ZrCoSi3 [Cmmm] | r²SCAN | lattice parameter a: 3.835 Å | unit cell dimension b: 20.44 Å | c-axis lattice parameter: 3.788 Å
La3CeCu2O8 [Amm2] | MACE-MPA-0 (machine-learned potential) | formation energy: -2.86 eV atom⁻¹
Hf3ZrS5Te3 [Pm], neutral hafnium vacancy (4-fold site), 24-atom cell | rVV10 | theoretical energy gap between occupied and unoccupied states: 0.000 eV
LaZnSi [P63/mmc], (11-20) surface, 4.2 Å film | r²SCAN | γ_surf: 1.28 J/m²